crystal  symmetry  system  method  result
cubic Mg3CdS4  P-43m, no. 215  -3% (111) biaxial strain  DFT (LDA)  hole effective mass m_h* harmonically averaged over directions 0.566 m0
orthorhombic ScTaO4 (scandium tantalate)  Cmmm, no. 65  -  DFT-PBEsol  bulk modulus K 203 GPa